{"formula": "As2 Ge2 Te5", "sg": "No. 164", "case": "+1% strain applied along the [0001] axis", "xc": "r2SCAN+rVV10", "mean transverse strain [%]": -0.174}
{"formula": "scheelite CaWO4", "case": "-3% strain applied along the [001] axis", "xc": "r2SCAN meta-GGA", "mean transverse strain [%]": 0.685}
{"formula": "Ag4Cu3Al", "sg": "I4/mmm", "case": "+3.6% uniaxial strain along [001]", "xc": "r2SCAN meta-GGA", "mean transverse strain [%]": -1.428}
{"formula": "In5P4Sb", "sg": "I-4m2", "case": "+1.5% uniaxial strain along [001]", "xc": "r2SCAN meta-GGA", "mean transverse strain [%]": -0.513}
{"formula": "Cr2 Pd1 Te6", "sg": "No. 162", "case": "+1% strain applied along the [11-20] axis", "xc": "rev-vdW-DF2", "mean transverse strain [%]": -0.390}
{"formula": "Ba3 Nb2 O9 Sr1", "sg": "No. 164", "case": "+2.4% strain applied along the [11-20] axis", "xc": "r2SCAN meta-GGA", "mean transverse strain [%]": -0.819}
{"formula": "hexagonal La2O3", "sg": "P-3m1", "case": "+1% uniaxial strain along [11-20]", "xc": "DFT (PBEsol)", "mean transverse strain [%]": -0.414}
{"formula": "P1 Ta1", "sg": "No. 109", "case": "+0.8% strain applied along the [110] axis", "xc": "r2SCAN meta-GGA", "mean transverse strain [%]": -0.207}
{"formula": "H-phase Ti2AlC", "case": "-1% strain applied along the [0001] axis", "xc": "r2SCAN meta-GGA", "mean transverse strain [%]": 0.166}
{"formula": "Au1 Pd1 S4 V2", "sg": "No. 149", "case": "-0.5% strain applied along the [0001] axis", "xc": "r2SCAN meta-GGA", "mean transverse strain [%]": 0.162}
{"formula": "C2 Ga1 Ge1 Mo4", "sg": "No. 187", "case": "-4.5% strain applied along the [0001] axis", "xc": "r2SCAN meta-GGA", "mean transverse strain [%]": 1.922}
{"formula": "Rh2Pd2SbAs", "sg": "P4mm", "case": "-2% uniaxial strain along [110]", "xc": "r2SCAN meta-GGA", "mean transverse strain [%]": 0.583}
{"formula": "Ge3SnSe2Te2", "sg": "P4mm", "case": "+1.6% uniaxial strain along [110]", "xc": "HSE06 hybrid DFT", "mean transverse strain [%]": -0.084}
{"formula": "Al2 Ru1", "sg": "No. 139", "case": "-1% strain applied along the [110] axis", "xc": "r2SCAN meta-GGA", "mean transverse strain [%]": 0.230}
{"formula": "HfAuZn4", "sg": "P6/mmm", "case": "-0.8% uniaxial strain along [0001]", "xc": "r2SCAN meta-GGA", "mean transverse strain [%]": 0.214}
{"formula": "Al2 Ga3 N4 P1", "sg": "No. 160", "case": "-1.2% strain applied along the [0001] axis", "xc": "r2SCAN meta-GGA", "mean transverse strain [%]": 0.275}
{"formula": "rhombohedral BiAlO3", "sg": "R3c", "case": "-2.4% uniaxial strain along [11-20]", "xc": "HSE06 hybrid DFT", "mean transverse strain [%]": 0.860}
{"formula": "Bi2 Nb1 Si2 Zr1", "sg": "No. 99", "case": "+1.2% strain applied along the [001] axis", "xc": "r2SCAN meta-GGA", "mean transverse strain [%]": -0.346}
{"formula": "Ba2 S2 Te2 Zr1", "sg": "No. 139", "case": "+3% strain applied along the [001] axis", "xc": "HSE06 hybrid DFT", "mean transverse strain [%]": -0.325}
{"formula": "In3Ga3P5As", "sg": "P3m1", "case": "-1% uniaxial strain along [1-100]", "xc": "r2SCAN meta-GGA", "mean transverse strain [%]": 0.246}
{"formula": "V8Au", "sg": "I4/mmm", "case": "-1% uniaxial strain along [001]", "xc": "r2SCAN meta-GGA", "mean transverse strain [%]": 0.347}
{"formula": "Hf2VS2Se4", "sg": "P-3m1", "case": "+1.6% uniaxial strain along [0001]", "xc": "r2SCAN+D3(BJ)", "mean transverse strain [%]": -0.114}
{"formula": "Pb3 Ti5", "sg": "No. 193", "case": "-1.2% strain applied along the [0001] axis", "xc": "r2SCAN meta-GGA", "mean transverse strain [%]": 0.203}
{"formula": "In1 S3 Si1", "sg": "No. 162", "case": "+1% strain applied along the [1-100] axis", "xc": "HSE06+D3", "mean transverse strain [%]": -0.233}
{"formula": "ordered Ba0.75Sr0.25Mg", "sg": "No. 123", "case": "+1.5% strain applied along the [001] axis", "xc": "r2SCAN meta-GGA", "mean transverse strain [%]": -0.631}
{"formula": "As2 Mg6 Mn1", "sg": "No. 189", "case": "+0.75% strain applied along the [0001] axis", "xc": "DFT (PBEsol)", "mean transverse strain [%]": -0.221}
{"formula": "Ge3 Mo5", "sg": "No. 140", "case": "-0.75% strain applied along the [001] axis", "xc": "r2SCAN meta-GGA", "mean transverse strain [%]": 0.187}
{"formula": "Gd2 In1 Pd6", "sg": "No. 164", "case": "+0.75% strain applied along the [0001] axis", "xc": "DFT (PBEsol)", "mean transverse strain [%]": -0.253}
{"formula": "HfSn4Se10", "sg": "P-3m1", "case": "-4.5% uniaxial strain along [1-100]", "xc": "HSE06+D3", "mean transverse strain [%]": 1.145}
{"formula": "Ge1 Nb7", "sg": "No. 139", "case": "-3% strain applied along the [110] axis", "xc": "r2SCAN meta-GGA", "mean transverse strain [%]": 1.308}
{"formula": "In2Al5P5Sb2", "sg": "R3m", "case": "+3% uniaxial strain along [11-20]", "xc": "HSE06 hybrid DFT", "mean transverse strain [%]": -0.752}
{"formula": "Ga2 La1", "sg": "No. 191", "case": "-1% strain applied along the [1-100] axis", "xc": "r2SCAN meta-GGA", "mean transverse strain [%]": 0.216}